gaseous OsMe3⁻, singlet, anion of: trimethylosmium by r2SCAN-D4//ωB97X-D3(BJ) → relative electronic energy of the triplet (singlet = 0) 0.37 eV
adsorbate-free Si(001)-2×1 with SB steps in the rebonded configuration, reaction AsH2C(CH3)3(g) → AsHC(CH3)3* + H* (dissociative adsorption) at two neighbouring rebonded atoms at a step's foot (bare Si and bare Si), 4.73 nm² cell by r2SCAN+rVV10 (remark: this method missed its lab check on barriers; a structure isn't fully relaxed; the steps were kept buckled, though a level form with spins is lower in some methods) → activation energy for the back reaction 1.40 eV
GaN in P63mc, ordered alloy with Al on 1 of 6 Ga sites, wurtzite structure, neutral Ga5AlN6 cell of symmetry P31m, in shear on (10-10) along [-12-10], other stresses relaxed by r²SCAN → volumetric strain at a shear strain of 21% -1.3 %, volumetric strain at a shear strain of 24.5% -2.0 %, volumetric strain at a shear strain of 28% -2.8 %, volumetric strain at a shear strain of 31.5% -3.9 %
zinc-blende SiC (3C, F-43m) with 3.12% Ga substitution on the Si sublattice (1.5×10²¹ dopants/cm³), periodic array of neutral dopants, at the undoped r2SCAN lattice, no spin-orbit coupling by TASK on r2SCAN geometries (remark: not checked against measurements) → ΔE_VBM (doped minus undoped, host cores aligned) 0.137 eV, spectral weight retained by the valence band edge 89 %, percentage contribution of gallium to the valence band maximum (VBM) 4.3 %, conduction-band shift ΔEc relative to the undoped crystal, aligned at the host cores 0.115 eV, spectral weight PKm(k) of the conduction band edge state 98 %, Ga character of the CBM 2.2 %
a-InGaZnO4 (cooling rate 3 K/ps), In atom (bonded to 5 O; to 6 O without the defect; 3.67 Å from the defect) at an O vacancy holding one H (charge -1; as H on metal; the missing O was bonded to 1 Ga and 2 Zn; nearest metals Ga at 1.8 Å, Zn at 2.0 Å, Zn at 2.7 Å, Ga at 3.0 Å and Ga at 3.3 Å) by LAK on r2SCAN geometries (remark: such values missed their lab check, which had only other elements; a learned potential made the glass; metals trap two of the electrons, and in HSE06 such forms are almost never as stable as charge +1; includes a lasting rearrangement of the glass) → indium-115 quadrupolar coupling C_Q -237 MHz
a free-standing (010) film of 8 cation layers cut from brookite (Pbca) TiO2, indexed on a 9.2 × 5.4 × 5.1 Å cell, bare by LDA on r2SCAN+rVV10 geometries (remark: not checked against measurements) → γ_surf (mean of both faces) 1.20 J m⁻², unsigned vacuum potential jump ΔV_vac between opposite faces 0.01 eV
O2 adsorbed on the N/Ti termination of TiN(100) by detailed balance with unit sticking on rev-vdW-DF2 (remark: this method missed its lab check on binding energies) → log10 of the rate constant for desorption in s⁻¹ at 200 °C -14.8, log10 of the rate constant for desorption in s⁻¹ at 300 °C -9.3, log10 of the rate constant for desorption in s⁻¹ at 400 °C -5.5
cubic RhAl in Pm-3m, (111) surface plane, outer planes as cut: Al/Rh/Al/Rh at depths of 0.0/0.9/1.7/2.6 Å by optB88-vdW//rev-vdW-DF2 (remark: not checked against measurements) → γ_surf (at mid-range chemical potentials) 2.06 J m⁻²
cyclo[C(CH2CH2)CHCHCHCH](ads) + O(ads) → cyclo[C(CHCH2)CHCHCHCH](ads) + OH(ads) on Ru(10-11) by harmonic transition-state theory on rev-vdW-DF2 (remark: this method missed its lab check on barriers; only an estimate, as no saddle converged) → log10 k_fwd (s⁻¹ per site, unit coverages) at 200 °C 2.6, log10 k_fwd (s⁻¹ per site, unit coverages) at 300 °C 4.4, log10 k_fwd (s⁻¹ per site, unit coverages) at 400 °C 5.8, log10 of the reverse rate coefficient in s⁻¹ per surface site at 300 °C, for unit coverages of the reacting species 2.5
Al-doped, O-deficient anatase TiO2 (4 Al_Ti + 2 V_O in 8 f.u.), lowest arrangement found, stress-free, space group P1 by HSE06 on r2SCAN+rVV10 geometries (remark: not checked against measurements; the anatase cell is probably only metastable; the anatase cell is partly reconstructed) → calculated bandgap energy 4.93 eV
F on O's site in amorphous In-Ga-Zn oxide (In:Ga:Zn = 1:3:6), charge -1, as a fluoride ion, with two electrons trapped near it, with F bonded to Ga at 2.19 Å, In at 2.21 Å, Zn at 2.37 Å by r²SCAN (remark: a learned potential made the glass) → harmonic frequency of the defect's highest localized mode with the host clamped 300 1/cm, net atomic charge of that F from Bader analysis -0.82 e
LuI⁺ → Lu⁺ + I in the gas phase by ωB97M-V//ωB97X-D3(BJ) (remark: not checked against measurements; includes a large, rough spin-orbit shift) → dissociation energy (T = 0 K) 2.08 eV
gaseous NbCl5(PH3), name: pentachloro(phosphine)niobium by ωB97M-V//ωB97X-D3(BJ) (remark: not checked against measurements; DFT may falsely share the charge between the ion's pieces) → adiabatic IP (cation fragments into a weakly bound complex) 9.30 eV
quartz (SiO2) in P3_221, H_i–Mg_Si center, net spin 0 μB at charge +1 and 1 μB at charge 0, in a metastable form at charge +1 by r²SCAN (remark: it has rearranged away from the named sites; one vibration describes it poorly; such barriers missed their lab check, and real ones can be far lower) → height of the crossing point above the initial-state minimum in the configuration coordinate diagram, hole capture at q = 0 1.67 eV
a-Al2O3/(-201) β-Ga2O3 heterostructure, added F atom (bonded to 3 Ga at 1.95 to 2.19 Å; 1.1 Å into the β-Ga2O3 from the interface) at an O vacancy with added F (charge +1; 1.1 Å into the β-Ga2O3 from the interface) in a stack by HSE06 ΔSCF (remark: atoms' shifts narrowly missed their lab check; one small model of the interface; the glass has partly ordered) → core-level F 1s binding energy (from the valence band maximum of β-Ga2O3, calibrated to one measured line) 683.98 eV
H2* + F* → HF* + H* on Mo(110) (7.1 F/nm² precoverage), 1.12 nm² cell by rev-vdW-DF2 (remark: this method missed its lab check on clean surfaces' barriers; the layer rearranges into a higher form than its reference, and a lower one may exist; the clean surface's value is doubtful) → ETS(covered) − ETS(clean), both relative to the gas phase 0.63 eV
the gas-phase dissociative ionization e⁻ + AlMe(OMe)2 → Al(OMe)2⁺ + CH3 + 2 e⁻ by CCSD(T)//ωB97X-D3(BJ) (remark: not checked against measurements) → thermodynamic energy threshold E_thr at 0 K 10.40 eV
gas-phase dissociative electron attachment e⁻ + YMe2(OH) → YMe(OH) + CH3⁻ by CCSD(T)//ωB97X-D3(BJ) (remark: not checked against measurements) → thermodynamic energy threshold E_thr at 0 K 2.72 eV
In-Ga-Zn oxide (amorphous, 4:1:1 metal atomic ratio), In atom (bonded to 6 O; 3.32 Å from the defect) at an O vacancy (charge +2; the missing O was bonded to 3 In and 1 Ga; nearest metals Ga at 2.1 Å, In at 2.5 Å, In at 2.5 Å, In at 2.6 Å and Zn at 2.8 Å) by r²SCAN (remark: such values missed their lab check, which had only other elements; a learned potential made the glass) → indium-115 quadrupolar coupling C_Q -240 MHz, electric-field-gradient (EFG) asymmetry η 0.57
In-Ga-Zn oxide (amorphous, 10:1:1 metal atomic ratio), In atom (bonded to 6 O at 2.09 to 2.42 Å), defect-free, quenched sample 1 by LAK on r2SCAN geometries (remark: such values missed their lab check, which had only other elements; a learned potential made the glass) → indium-115 quadrupolar coupling C_Q 115 MHz
hydroxylated monoclinic HfO2(-111), with 2.3 terminal OH and 2.3 bridging OH per nm², C atom (in C6H16HfN2; bonded to 2 H, N and C; C-N 1.49 Å, C-C 1.53 Å) of the adsorbed product of the step O-H* + O-Hf(NEtMe)3* → (O)2Hf(NEtMe)2* + HNEtMe (earlier: Hf(NEtMe)4 binds at O-H and loses NEtMe as HNEtMe), coverage 0.76 per nm² by r2SCAN ΔSCF on r2SCAN+rVV10 geometries (remark: its lab check passed, but had no case like this; the product may have lower forms) → C 1s binding energy (referenced to the vacuum level of the adsorbate-free surface, calibrated to one measured line) 289.91 eV
4H-SiC, v_Si–F_C center, on the hexagonal site of C and the quasi-cubic site of Si, net spin 0 μB at charge -1 and 1 μB at charge -2, in a metastable form at charge -2 by HSE06 + one-dimensional multiphonon theory (remark: such values missed their lab check badly, and real capture can be far faster) → direct multiphonon electron capture cross-section at 300 K, charge state -1 5.9e-17 cm², direct multiphonon electron capture cross-section at 150 K, charge state -1 1.9e-17 cm², direct multiphonon electron capture cross-section at 450 K, charge state -1 8.9e-17 cm², electron capture coefficient Cn at 300 K by direct multiphonon capture, initial charge state -1 1.2e-09 cm³/s, Ea of the electron capture cross section around 300 K, defect initially in charge state -1 0.03 eV
baddeleyite (ZrO2), point defect Hg_Zr, net spin 1 μB at charge -3 and 0 μB at charge -4 by r²SCAN (remark: one charge is never the lowest (negative U); it has rearranged away from the named sites; such values missed their lab check) → E(q = -3, Req of q = -4) − E(q = -3, Req of q = -3) 1.19 eV, Huang–Rhys factor on the q = -3 potential energy surface, starting from the q = -4 structure 75, ħω_eff, charge state q = -3, along the -3/-4 configuration coordinate 13 meV, E(q = -4, Req of q = -3) − E(q = -4, Req of q = -4) 1.37 eV, Huang–Rhys factor on the q = -4 potential energy surface, starting from the q = -3 structure 66, ħω_eff, charge state q = -4, along the -3/-4 configuration coordinate 17 meV
gaseous GeCl4(PMe3) by PBE0-D3(BJ) → shortest centre–ligand Ge–Cl bond length 2.190 Å, r_max(Ge–Cl), central atom to ligand 2.204 Å, interatomic distance between the central germanium atom and the phosphorus atom of the ligand 2.446 Å, IAO atomic charge at the Ge center 0.88 e, net Bader charge on the Ge center 1.86 e
gaseous RuH3⁻, anion of: ruthenium trihydride by ωB97M-V//ωB97X-D3(BJ) (remark: a ground state's spin is unsure) → GS spin multiplicity 1
Si/Ti-terminated TiSi(210) with one Ti atom 3.1 Å below the surface replaced by N, axes b < c < a, N relaxes off the site by r2SCAN+rVV10 on rescaled rev-vdW-DF2 geometries (remark: the same calculation in rev-vdW-DF2 missed its lab check on pure metals) → reaction energy of N-for-Ti substitution by NH3 gas, with 3/2 H2(g) and solid Ti as by-products 3.45 eV, energy of the impurity at this site relative to the same kind of site 5.1 Å deep (negative means more stable here) -0.74 eV
gas-phase ion-pair formation e⁻ + AlH2(OiPr) → AlH(OiPr)⁺ + H⁻ + e⁻ by CCSD(T)//ωB97X-D3(BJ) (remark: not checked against measurements) → thermodynamic energy threshold E_thr at 0 K 9.54 eV
single Rh atom adsorbed on Rh(110) by GGA-PBEsol (remark: functionals disagree on its spin) → nearest-neighbor Rh distance at the saddle point of the minimum-barrier hop 2.38 Å, adatom z coordinate at the saddle point of the easiest hop, with the clean surface's topmost atom at z = 0 1.18 Å, q_Bader(TS), lowest-barrier hop -0.03 e, magnitude of the adatom's Hirshfeld magnetic moment (spin only) at the easiest hop's transition state 0.00 μB
Sb_i in amorphous SiO2, mean over cells' lowest sites by r²SCAN (remark: not checked against measurements; a learned potential made the glass) → E(3+/2+) - E_VBM 0.54 eV, E(2+/+) - E_VBM 1.40 eV, E(+/0) - E_VBM 2.70 eV, E(0/-) - E_VBM 5.09 eV
In-Ga-Zn oxide (amorphous, 1:1:2 metal atomic ratio), In atom (neighbours O at 2.10, 2.11, 2.14 and 2.18 Å; nearest metal Zn at 2.81 Å; 2.06 Å from the defect) with the most spin in its sphere at an O vacancy (charge +1; the missing O was bonded to 3 In and 1 Zn; nearest metals Zn at 1.9 Å, In at 2.1 Å, In at 2.4 Å, In at 2.7 Å and Zn at 3.6 Å) by LAK on r2SCAN geometries (remark: a learned potential made the glass; it may ionize in a larger cell; this form is never the stable one in HSE06) → s-orbital spin population in the atom's PAW sphere 0.122 electrons, on-site p spin magnetisation within the PAW radius 0.068 electrons, atomic d spin population ρd within the PAW radius 0.004 electrons
oxygen transfer to the surface (HCHO* → CH2* + O*) on Si-terminated CoSi2(111) with an initial Si adatom density of 16.1 nm⁻², 1.12 nm² cell by harmonic transition-state theory on rev-vdW-DF2 (remark: this method missed its lab check on clean surfaces' barriers) → base-10 logarithm of the forward reaction rate constant in s⁻¹ at 200 °C 1.2, base-10 logarithm of the forward reaction rate constant in s⁻¹ at 300 °C 3.4, base-10 logarithm of the forward reaction rate constant in s⁻¹ at 400 °C 5.0, log10 of the reverse rate coefficient in s⁻¹ per surface site at 300 °C, for unit coverages of the reacting species 5.5, common logarithm of the reaction probability per molecule striking the surface from the gas at 300 °C -1.6
(0001)-oriented β-Si3N4 surface exposing 6.0 Si-H sites/nm² and 6.0 NH sites/nm², reaction N-H* + RuO4 → N-RuO3(OH)*, 1.50 nm² cell by r2SCAN+rVV10 → QTAIM charge of the reacting N atom at the transition state -1.97 e, QTAIM charge of the reacting H atom at the transition state 0.60 e, QTAIM charge of the reacting Ru atom at the transition state 2.26 e, QTAIM charge of the reacting O atom at the transition state -0.95 e